crystal	space group	system	functional	remark	result
La₂NiGa₁₀	I4/mmm, No. 139	DFT-r2SCAN optimised crystal structure	r2SCAN + SOC + Boltzmann transport with a constant mean free path	the same calculation in r2SCAN missed its lab check; a component's sign depends on the scattering that is assumed; so anisotropic that a polycrystal's value can lie far from the mean	ordinary weak-field Hall coefficient at 295 K (negative if electron-like) (field along a) 15.9 ×10⁻¹⁰ m³/C; ordinary weak-field Hall coefficient at 295 K (negative if electron-like) (field along c) -0.569 ×10⁻¹⁰ m³/C; ordinary weak-field Hall coefficient at 295 K (negative if electron-like) (averaged over directions) 10.4 ×10⁻¹⁰ m³/C
gaseous Si2H4	-	name: disilene	ωB97X-D3(BJ)	-	zero-point energy 0.862 eV; lowest harmonic wavenumber 134 cm-1; highest harmonic wavenumber 2311 cm-1
gas-phase dissociation MoCp(CO)3 → MoCp(CO)2 + CO	-	-	ωB97M-V//ωB97X-D3(BJ)	not checked against measurements	bond dissociation energy at 0 K 1.93 eV
Si₄O₅N₂ on (001) silicon	-	Si dangling bond (backed by three Si, a model of the Pb1 centre) near the interface, 1.0 Å into the Si from interface 2, total charge +1, reaction: Si-H + H on an anion → bare Si + H2	r2SCAN + transition-state theory with a kT/h prefactor	one path at one site in one model; the H2 is bound to the site; the same calculation in HSE06 missed its lab check	log10 of the zero-point-corrected forward rate per second (at 125 °C) 8.2; log10 of the zero-point-corrected forward rate per second (at 400 °C) 10.3
anatase TiO2	-	(100) film at +3% biaxial strain, space group Imma, the ideal anatase cell's axes, single domain at 0 K and fixed strain	LDA	the same calculation in r2SCAN+rVV10 missed its lab check	mean static permittivity 59.1; static permittivity normal to the film 41.4; static permittivity along a 41.4; static permittivity along b 108; static permittivity along c 27.6
the reaction Al(CH3CH(CH2)CH3)Cl2* → Al(CH3CH(CH2)CH3)Cl* + Cl* on Al/Ir-terminated IrAl(110)	-	-	harmonic transition-state theory on rev-vdW-DF2	this method missed its lab check on barriers; the saddle has no imaginary mode on a rigid slab	log10 of the forward rate constant in s⁻¹ (200 °C) 9.5; log10 of the forward rate constant in s⁻¹ (300 °C) 10.1; log10 of the forward rate constant in s⁻¹ (400 °C) 10.5; log10 of the backward rate constant in s⁻¹ (300 °C, per site at unit coverages) 10.4; log10 of the reaction probability per collision from the gas (300 °C) 0.0
interstitial H atom at the Σ11 (113)[1-10] symmetric tilt boundary of fluorite-structured NiSi₂	-	solute at its minimum-energy site, area per solute 0.72 nm²	r2SCAN	-	shortest H-Si distance from the solute 1.51 Å; Bader charge of the H solute -0.65 e; Voronoi volume of the H solute 11.8 Å³
interstitial La in phosphosilicate glass, one P to every eight Si	-	mean of per-cell minimum-energy sites	r2SCAN	not checked against measurements; the glass is a bond-switching model	transition level above valence band (+3/+1) 2.02 eV; transition level above valence band (+1/0) 4.04 eV